Simulation summary

With SevenNet-0 (machine-learned potential), we obtain for Ba8N4BrClI2 (space group No. 10) a vt (polycrystal) of 1.703 km/s and a ΘD (elastic) of 181.0 K. With Stillinger-Weber (force field), we obtain for Cd2Zn2Te3S (space group No. 8) a vt (polycrystal) of 2.061 km/s and a ΘD (elastic) of 224.6 K. Calculations on Ti5Se3S (space group No. 8) with PET-OMAD-S (machine-learned potential) yield a vt (polycrystal) of 3.055 km/s and a ΘD (elastic) of 392.0 K. Calculations on Ti2NbP (space group Cmcm) with DFT (PBEsol) yield a vt (polycrystal) of 3.902 km/s and a ΘD (elastic) of 523.0 K. Calculations on HfLi4Hg (space group No. 12) with DFT (r2SCAN) yield a vt (polycrystal) of 1.325 km/s and a ΘD (elastic) of 167.1 K. Calculations on NbTa4Mo4 (space group Imm2) with SevenNet-l3i5 (machine-learned potential) yield a vt (polycrystal) of 1.795 km/s and a ΘD (elastic) of 235.0 K. With DFT (PBEsol), we obtain for CdZnHg2Se3Te (space group No. 8) a vt (polycrystal) of 1.533 km/s and a ΘD (elastic) of 168.3 K. Calculations on Pt7ZnCu (space group P312) with DFT (r2SCAN) yield a vt (polycrystal) of 2.035 km/s and a ΘD (elastic) of 278.3 K. Calculations on Pb4Sn4S2Te5Se (space group P2/m) with PET-MAD-S 1.6 (machine-learned potential) yield a vt (polycrystal) of 1.801 km/s and a ΘD (elastic) of 190.0 K. Calculations on Ta4V4FeCo3 (space group No. 89) with MACE-MPA-0 (machine-learned potential) yield a vt (polycrystal) of 2.188 km/s and a ΘD (elastic) of 303.6 K. Calculations on Hg2SnGeAsP3 (space group No. 1) with MACE-MPA-0+D3(BJ) (machine-learned potential) yield a vt (polycrystal) of 1.668 km/s and a ΘD (elastic) of 193.7 K. Calculations on TaMnFe2Co4As4 (space group No. 6) with SevenNet-l3i5 (machine-learned potential) yield a vt (polycrystal) of 2.322 km/s and a ΘD (elastic) of 331.6 K. Calculations on Ba8Mg2InSn (space group No. 139) with PET-MAD-S 1.6 (machine-learned potential) yield a vt (polycrystal) of 1.413 km/s and a ΘD (elastic) of 127.8 K. With DFT (r2SCAN), we obtain for GaB3P4 (space group No. 38) a vt (polycrystal) of 5.257 km/s and a ΘD (elastic) of 710.8 K. Calculations on Ag2SiSe3 (space group No. 36) with DFT (PBEsol) yield a vt (polycrystal) of 1.627 km/s and a ΘD (elastic) of 189.7 K. Calculations on Hf6CN (space group No. 149) with DFT (PBEsol) yield a vt (polycrystal) of 2.464 km/s and a ΘD (elastic) of 316.2 K. Calculations on Ag2Cd4InGaSe8 (space group No. 38) with PET-OMat-S (machine-learned potential) yield a vt (polycrystal) of 1.698 km/s and a ΘD (elastic) of 185.6 K. With MACE-MPA-0 (machine-learned potential), we obtain for Ir2AlGaO8 (space group Imm2) a vt (polycrystal) of 3.040 km/s and a ΘD (elastic) of 464.6 K. With PET-OMat-S (machine-learned potential), we obtain for LaY2Ag6Al6 (space group No. 69) a vt (polycrystal) of 1.626 km/s and a ΘD (elastic) of 199.5 K. Calculations on Ti4Cu2Al3Pt (space group Amm2) with EAM (force field) yield a vt (polycrystal) of 2.222 km/s and a ΘD (elastic) of 295.4 K. With MACE-MPA-0 (machine-learned potential), we obtain for Ir2AlInO8 (space group No. 2) a vt (polycrystal) of 3.024 km/s and a ΘD (elastic) of 451.2 K. Calculations on Cu5AgAl9 (space group No. 5) with PET-OMAD-S (machine-learned potential) yield a vt (polycrystal) of 2.732 km/s and a ΘD (elastic) of 376.3 K. Calculations on BaSrZrTaO6 (space group No. 216) with hybrid DFT (HSE06) yield a vt (polycrystal) of 3.548 km/s and a ΘD (elastic) of 490.2 K. With DFT (PBEsol), we obtain for Y4ScAlO9 (space group No. 14) a vt (polycrystal) of 3.537 km/s and a ΘD (elastic) of 489.0 K.